[DFT-r2SCAN] tetragonal LiScO2 (space group I41/amd, tetragonal): maximum directional lattice thermal conductivity at 300 K from the Boltzmann transport equation with r2SCAN = 5.72 W/(m·K), phonon mean free path at 50% cumulative lattice thermal conductivity at 300 K (BTE, r2SCAN) = 47.0 nm, average lattice thermal conductivity κL at 300 K without isotope scattering (Boltzmann transport equation, r2SCAN) = 5.65 W/(m·K)
[DFT-r2SCAN] rhombohedral Sc2O3 (space group R-3c, rhombohedral): maximum directional lattice thermal conductivity at 300 K from the Boltzmann transport equation with r2SCAN = 15.54 W/(m·K), phonon mean free path at 50% cumulative lattice thermal conductivity at 300 K (BTE, r2SCAN) = 50.9 nm, average lattice thermal conductivity κL at 300 K without isotope scattering (Boltzmann transport equation, r2SCAN) = 15.53 W/(m·K)
[r²SCAN+rVV10] rhombohedral K4CdP2 (space group R-3m, rhombohedral), temperature: 300: maximum directional lattice thermal conductivity at 300 K from the Boltzmann transport equation with r2SCAN = 1.56 W/(m·K), r2SCAN BTE phonon thermal conductivity κph in the direction of poorest heat conduction at 300 K = 1.39 W/(m·K), highest-to-lowest directional ratio of lattice thermal conductivity κl at 300 K obtained by solving the BTE with r2SCAN force constants = 1.12, average lattice thermal conductivity κL at 300 K without isotope scattering (Boltzmann transport equation, r2SCAN) = 1.51 W/(m·K), ⟨Γ/ω⟩ (phonon BTE, r2SCAN, 300 K) = 3.9 %, phonon mean free path at 50% cumulative lattice thermal conductivity at 300 K (BTE, r2SCAN) = 25.6 nm
[DFT-r2SCAN] hexagonal NaZnSb (space group P63mc, hexagonal): maximum directional lattice thermal conductivity at 300 K from the Boltzmann transport equation with r2SCAN = 2.10 W/(m·K), phonon mean free path at 50% cumulative lattice thermal conductivity at 300 K (BTE, r2SCAN) = 10.3 nm, average lattice thermal conductivity κL at 300 K without isotope scattering (Boltzmann transport equation, r2SCAN) = 2.10 W/(m·K)